First-principles data

formula  case  method  remark  (+2/+1) charge transition level above the VBM of 4H-SiC [eV]  (+1/0) charge transition level above the VBM of 4H-SiC [eV]
regular C-C bond with added O near the interface of SiO2 on the polar faces of 4H-SiC (model 4)  1.1 Å into the 4H-SiC from its (0001) silicon-face interface with SiO$_{2}$ (interface 1)  TASK  one site in one model; a metastable level in HSE06; the passivant doesn't stay bonded at the defect; the defect moves or rebonds away from this site; includes a wider rearrangement of the stack; the same calculation in HSE06 missed its lab check  0.75  0.32